Computed values

formula & system & method & remark & bond length N-Si [Å] & bond length N-Zn (to the adsorbate) [Å] \\
\hline
clean β-Si3N4(10-10) slab & surface N atom (bonded to 2 Si, and to Zn of the adsorbate; level with the adsorbate-free surface's top heavy atom; one of 2 alike) beside reacted ZnEt2 (split into C2H5Zn (on N) and C2H5 (on Si)), coverage 0.76 per nm² & r²SCAN+rVV10 & other products may be lower & 1.65 & 2.07 \\